DFT results

- iridium trioxide (R3̄c), (112̄0)-oriented surface, film thickness 7.2 Å: r2SCAN+D3(BJ)-ATM density of states within about 0.2 eV of the Fermi level 0.490 states/eV per atom